Calculated properties

Within r²SCAN, hexagonal diamond tin is found to have an absorption of a small sphere in water (400 to 700 nm) of 7.1 μm²/μm³ and an absorption of a small sphere in water (700 to 1350 nm) of 1.8 μm²/μm³. Within r²SCAN, Ta4AlB [P4/mcc] is found to have an absorption of a small sphere in water (400 to 700 nm) of 11 μm²/μm³ and an absorption of a small sphere in water (700 to 1350 nm) of 3.9 μm²/μm³. TiPd6Au5 [Cmmm, no. 65] was studied in r²SCAN, where its absorption of a small sphere in water (400 to 700 nm) equals 13 μm²/μm³ and its absorption of a small sphere in water (700 to 1350 nm) equals 3.5 μm²/μm³. NdMg5Ni [Cmcm, no. 63] was studied in r²SCAN, where its absorption of a small sphere in water (400 to 700 nm) equals 15 μm²/μm³ and its absorption of a small sphere in water (700 to 1350 nm) equals 3.8 μm²/μm³. Zr3Al3N [Fd-3m, no. 227] was studied in r²SCAN, where its absorption of a small sphere in water (400 to 700 nm) equals 12 μm²/μm³ and its absorption of a small sphere in water (700 to 1350 nm) equals 6.2 μm²/μm³. Within r²SCAN, Ti2PdPt [P4/mmm, no. 123] is found to have an absorption of a small sphere in water (400 to 700 nm) of 17 μm²/μm³ and an absorption of a small sphere in water (700 to 1350 nm) of 4.7 μm²/μm³. Within r²SCAN, Ti3Ni2Pd2P4 [Pm, no. 6] is found to have an absorption of a small sphere in water (400 to 700 nm) of 14 μm²/μm³ and an absorption of a small sphere in water (700 to 1350 nm) of 4.1 μm²/μm³. Within r²SCAN, Ta2CoB2 [Immm, no. 71] is found to have an absorption of a small sphere in water (400 to 700 nm) of 14 μm²/μm³ and an absorption of a small sphere in water (700 to 1350 nm) of 4.8 μm²/μm³. Pd5AlI2 [I4/mmm, no. 139] was studied in r²SCAN+rVV10, where its absorption of a small sphere in water (400 to 700 nm) equals 20 μm²/μm³ and its absorption of a small sphere in water (700 to 1350 nm) equals 3.6 μm²/μm³. Within r²SCAN, FeCo2 [P4/mmm, no. 123] is found to have an absorption of a small sphere in water (400 to 700 nm) of 14 μm²/μm³ and an absorption of a small sphere in water (700 to 1350 nm) of 6.2 μm²/μm³. Within r²SCAN, Sc6NiGe2 [P-62m, no. 189] is found to have an absorption of a small sphere in water (400 to 700 nm) of 16 μm²/μm³ and an absorption of a small sphere in water (700 to 1350 nm) of 6.8 μm²/μm³. Within r²SCAN, ScMg12 [I4/mmm, no. 139] is found to have an absorption of a small sphere in water (400 to 700 nm) of 7.8 μm²/μm³ and an absorption of a small sphere in water (700 to 1350 nm) of 2.5 μm²/μm³. Within r²SCAN, Y2Co2Ag [P4/mbm, no. 127] is found to have an absorption of a small sphere in water (400 to 700 nm) of 17 μm²/μm³ and an absorption of a small sphere in water (700 to 1350 nm) of 5.5 μm²/μm³. Within r²SCAN, TiIrGa2 [Cmcm, no. 63] is found to have an absorption of a small sphere in water (400 to 700 nm) of 13 μm²/μm³ and an absorption of a small sphere in water (700 to 1350 nm) of 4.5 μm²/μm³. Within r²SCAN, Ba2Zn6GaAl [C2/m] is found to have an absorption of a small sphere in water (400 to 700 nm) of 17 μm²/μm³ and an absorption of a small sphere in water (700 to 1350 nm) of 4.9 μm²/μm³. Within r²SCAN, PtAg3 [Pm-3m] is found to have an absorption of a small sphere in water (400 to 700 nm) of 23 μm²/μm³ and an absorption of a small sphere in water (700 to 1350 nm) of 5.6 μm²/μm³.